Computed values

crystal & space group & system & theory & remark & result \\
\hline
L21 ZrCu$_2$In & - & - & HSE06 & without LO-TO splitting & highest phonon wavenumber at q = 0 (without LO–TO splitting) 194 cm^-1 \\
B5N3As2 & Imm2 & - & LDA & - & cell volume per atom 8.4 Å^3/atom \\
ordered Mg$_{0.5}$Cd$_{0.5}$O & R$\bar{3}$m & - & B3PW91 & - & calculated lowest direct band-gap energy E$_{dir}$ 3.680 eV \\
Ta4Cr & R-3m & - & PBEsol & without LO-TO splitting & highest phonon wavenumber at q = 0 (without LO–TO splitting) 218 cm^-1 \\
ScZrSi$_4$ & F$\bar{4}$3m & - & PBEsol & - & bulk elastic modulus 125 GPa \\
cadmium aluminate (CdAl$_2$O$_4$) & P$\bar{4}$2m & - & r2SCAN & - & wavenumber of the lowest-lying optical phonon at the Brillouin zone centre (negative if imaginary) 111.8 cm^-1; orientation-averaged phonon thermal conductivity at 300 K 19.30 W m⁻¹ K⁻¹; phonon thermal conductivity perpendicular to the c-axis at 300 K 23.35 W m⁻¹ K⁻¹; κ$_L$ along the c axis at 300 K 11.20 W m⁻¹ K⁻¹; isotropic average of the lattice thermal conductivity tensor at 300 K in the absence of isotopic disorder 19.62 W m⁻¹ K⁻¹ \\
YCo$_2$Ag & P4/mmm & - & HSE06 & - & total magnetic moment per atom 0.50 μB/atom \\
gamma-H$_4$NBr & P4/nmm & under uniaxial strain of +1.5% in the [100] direction & LDA & - & wavenumber of the lowest-lying optical phonon at the Brillouin zone centre (negative if imaginary) 73.55 cm^-1 \\
La$_3$Mg$_2$Ga & P$\bar{3}$m1 & - & PET-MAD-S 1.6 (machine-learned potential) & - & cell volume per atom 29.6 Å^3/atom \\
TlPbFCl2 & P21/m, monoclinic & - & r²SCAN+rVV10 & - & electron band mass 0.57 m_0 \\
K$_2$HSBr & P2$_1$/m & - & HSE06 & - & calculated band-gap energy 4.55 eV \\
LuAuSi & P6$_3$mc & - & PBEsol & - & c$_{33}$ 140.2 GPa; c$_{44}$ 74.21 GPa; ħω_p (directional average) 1.829 eV; basal-plane Drude plasma energy ħω_p 2.070 eV; unscreened plasma frequency along c 1.208 eV; ρ × λ (directional average) 66.62 10⁻¹⁶ Ω m² \\
ordered Mg$_{0.25}$Cd$_{0.25}$Zn$_{0.5}$O & R3m & - & r2SCAN & - & electron band mass 0.22 m_0 \\
TiZrWN3 & P-6 & on the lattice of TiNbWN3 & r2SCAN & - & ρ$_{0λ}$ along c 16.91 10⁻¹⁶ Ω m² \\
Ca$_6$Se$_3$TeS$_2$ & C2/m & - & PBEsol & doubtful & electron band mass 0.38 m_0 \\
BaMn2BiAs & I4mm & - & PBEsol & not the ground state & D$_{calc}$ 7.959 g/cm³; mean distance to the closest neighbouring atom 2.623 Å; cell length a 3.927 Å; cell length c 14.37 Å; average distance from the Bi site to its 4 nearest neighbors 2.667 Å \\
Hf2RuNi & P4/mmm & - & MS-PBEl & doubtful: it includes the strain energy of another functional's geometry & formation energy per atom -0.61 eV/atom \\
Na4BaSb2 & R-3m & - & WC & - & calculated lowest direct band-gap energy E$_{dir}$ 0.790 eV \\
CaSiAs$_2$ & I$\bar{4}$2d & - & LDA & - & hole effective mass (harmonic mean over directions) 0.249 m_0 \\
BaCa2PAs & P4mm & on the lattice of BaCa2PSb & HSE06 & - & calculated band-gap energy 1.99 eV \\
Zr$_2$Nb$_2$CN$_3$ & Cmmm & - & HSE06 & doubtful: it includes the strain energy of another functional's geometry & formation energy per atom -1.30 eV/atom \\
Ba3Ca & P-6m2 & - & HISS & - & wavenumber of the lowest-lying optical phonon at the Brillouin zone centre (negative if imaginary) 18.35 cm^-1 \\
BaPtGa & P6$_3$/mmc & - & vdW-DF2 & - & calculated band-gap energy 0.00 eV \\
ZrTi5O3 & P31m & - & PBEsol & - & formation energy per atom -1.86 eV/atom \\
NaHgSbSe$_4$ & I$\bar{4}$ & - & r2SCAN & without LO-TO splitting & highest phonon wavenumber at q = 0 (without LO–TO splitting) 252 cm^-1 \\
K3LaTb2S6 & C2/m & - & CAM-B3LYP & - & total magnetic moment per atom 1.00 μB/atom \\
ordered Ta$_{1.5}$Nb$_{2.5}$Au & Amm2 & under 2 GPa pressure & r2SCAN & - & longest Nb–neighbour distance in the first coordination sphere 3.457 Å; relative change in volume ΔV/V$_0$ -1.070 % \\
ordered BaPdTe$_{0.5}$Se$_{0.5}$ & C2/m & - & HSE06 & - & formation energy per atom -1.48 eV/atom \\
Cs$_2$SeF$_2$Cl$_4$ & I4/mmm & - & PET-MAD-S 1.6 (machine-learned potential) & - & cell volume per atom 28.7 Å^3/atom \\
BaRuAs & P4/nmm & - & HSE06 & - & c$_{33}$ 30.90 GPa; c$_{44}$ 5.09 GPa; Voigt-Reuss-Hill Poisson ratio ν$_{VRH}$ 0.251 \\
NiSn$_2$ & Fm$\bar{3}$m & - & MACE-MPA-0 (machine-learned potential) & - & bulk elastic modulus 75 GPa \\
NbRuNiCu & P$\bar{1}$ & - & N12 & - & cell volume per atom 13.1 Å^3/atom \\